Computed values

crystal, symmetry, functional, result
CaFeNP, P4/nmm, HSE06, calculated band gap 0.00 eV
Gd2N3Pm, P-3m1, r2SCAN, E_f -1.74 eV atom⁻¹
Al11LaRh, C2/m, r2SCAN, Im ε_inter at ħω = 3 eV 16; Im ε_inter at ħω = 5 eV 6.0
Ba3La2P6U, C2/m, r2SCAN+rVV10, energy separation ΔE to the next valence band 0.08 eV